formula  space group  system  functional  remark  result
Co3Si (cobalt silicide)  I4/mcm, #140  Ge_{Si}, 1 out of 8  HSE06  doubtful: it includes the strain energy of another functional's geometry  energy of substitution 0.37 eV
Ti2RuZn  P4/mmm  Ni substituting for Zn, 1 in 8  PET-OMat-S (machine-learned potential)  -  energy of substitution -0.23 eV
silver gallium telluride  I-42d, #122  -  LDA  -  calculated electronic gap between occupied and empty levels 0.136 eV
SrCa6Mg2 intermetallic  P4/mmm, #123  La_{Ca} (site 2 of 3), 1 out of 24  optPBE-vdW  doubtful: it includes the strain energy of another functional's geometry  energy of substitution 0.33 eV
In2CdGeN4  I-42m, #121  Vac_{Cd}⁰, supercell of 32 atoms  PBEsol  -  net spin magnetisation per cell 2 μB; maximum local spin moment 0.338 μB
In2GaAl3Sb6 (indium gallium aluminum antimonide)  Pmm2, #25  Vac_{In}⁰, relative to the pure elements, supercell of 48 atoms  PET-OMat-S (machine-learned potential)  -  energy of formation 1.96 eV
AlIn4P4As (100)  I-4m2, #119  4.1 Å thick film  PBEsol  -  mean nearest-neighbour (NN) spacing 2.446 Å; vertical distance between the film's topmost and bottommost nuclei 3.268 Å; shortest interatomic contact 2.288 Å
Au4Cu intermetallic  I4/mmm, #139  -  r²SCAN+SOC  doubtful: it includes the strain energy of another functional's geometry  formation enthalpy -0.03 eV atom⁻¹
TaTe2  -  V substituting for Ta in a sheet, 1 in 12  r²SCAN  -  unit-cell parameter a 3.712 Å; thickness d from the bottommost to the topmost atom 3.640 Å; average nearest-neighbor distance at the 6-coordinate dopant site 2.774 Å; relative change in area per atom 0.103 %
Ga2In4PAs5  P1, #1  Vac_{In}⁰ (site 1 of 4), relative to the pure elements, supercell of 36 atoms  PBEsol  -  energy of formation 2.99 eV
Ti7Rh intermetallic  Immm, #71  -  PBEsol  -  elastic-constant Debye temperature TD 374.9 K
Mg3LaY2Ir3 intermetallic  Amm2, #38  -  HSE06  -  density of states within about 0.2 eV of the Fermi energy 0.427 states/eV per atom
ScHf2B6 (scandium hafnium boride)  P-31m, #162  -  rSCAN  -  density of states within about 0.4 eV of the Fermi energy 0.167 states/eV per atom
La3NPBi  P21/m  (001) surface, 9.3 Å film  PBEsol  -  surface formation energy 0.66 J/m2
Hf2ZrC3 (hafnium zirconium carbide)  I4/mmm, #139  (110) face, 4.6 Å thick film  vdW-DF3-opt2  doubtful: it includes the strain energy of another functional's geometry  surface formation energy 2.13 J/m2
BaNiGe (barium nickel germanide)  -  (001) film, ~8 Å thick, indexed on the ordered crystal's axes, outermost Ge replaced by Sn  TASK  -  density of states within about 0.2 eV of the Fermi energy 0.666 states/eV per atom
Au5In9Sn  Cm  Pd substituting for Au (site 1 of 5), 1 in 15  r²SCAN  -  density of states within about 0.4 eV of the Fermi energy 0.334 states/eV per atom
RuCo2CuAl4  I4/mmm  -  r²SCAN+rVV10  -  formation enthalpy -0.52 eV atom⁻¹
Co4Pt4Ni intermetallic  I4/mmm, #139  -  EAM (force field)  -  elastic constant C44 88.70 GPa; Poisson's ratio νH in the Hill approximation 0.376; longitudinal wave speed cL in a polycrystal 4.374 km s⁻¹; S-wave velocity of the polycrystalline material 1.952 km s⁻¹; elastic-constant Debye temperature TD 281.8 K
FeK2GeTe4  I-42m, #121  -  HSE06  doubtful: the cell isn't fully relaxed  calculated widest DOS gap near the Fermi level EF 0.934 eV; calculated electronic gap between occupied and empty levels 0.934 eV; maximum local spin moment 3.667 μB
VIr5 intermetallic  Cmmm, #65  (010) face, 11.4 Å thick film  HISS  -  calculated bandgap 0.00 eV
BeSnPAs  I212121  Ga substituting for Sn, 1 in 8  PBEsol  doubtful  energy of substitution -0.04 eV
Sn4InAlMn6Zr  P-6m2, #187  -  PET-OMat-S (machine-learned potential)  -  average volume per atom 17.0 A^3/atom
La2GaAl5 intermetallic  Amm2, #38  (010) face, 6.6 Å thick film  PBEsol  -  surface formation energy 1.30 J/m2
MnPd2O6 (manganese palladium oxide)  P-31m, #162  -  r²SCAN  -  maximum local spin moment 2.869 μB
LaPdGaN  P4/nmm  neutral Ga-on-Pd antisite, 32-atom cell, from the pure elements  PET-OMAD-S (machine-learned potential)  -  energy of formation 0.51 eV
TiAlN (titanium aluminum nitride)  I-4m2, #119  Ti_{Al}⁰, supercell of 30 atoms  HSE06  doubtful: the average over energy may be far from the value at the Fermi level itself, and can even change the other way  density of states within about 0.4 eV of the Fermi energy 0.344 states/eV per atom
Sc2Rh4ZnCd  P4/mmm  -  PBEsol  -  density of states within about 0.4 eV of the Fermi energy 0.521 states/eV per atom
Ir2PdSn4 intermetallic  R-3m, #166  (10-11) face, 3.6 Å thick film  HSE06  -  calculated bandgap 0.00 eV
BeHg4Te5  -  (010) film, about 9 Å thick (on the ordered crystal's own axes), with S for the outermost Te  HSE06  -  calculated smallest valence-to-conduction band gap at the same k-point 1.226 eV
LiRuO2 (lithium ruthenium oxide)  Pnnm, #58  -  r²SCAN  -  density of states within about 0.4 eV of the Fermi energy 0.438 states/eV per atom
Y2Zn3 intermetallic  Cmcm, #63  -  HSE06  -  density of states within about 0.4 eV of the Fermi energy 0.681 states/eV per atom